First-principles data

tetragonal YNi$_{4}$Sb$_{2}$(100) (space group #136), 11.1 Å thick
functional: LDA
workfunction: 4.23 eV

ScPdIn2 (space group C2/m), (110) surface, 4.5 Å film
functional: GGA-PBEsol
workfunction: 4.03 eV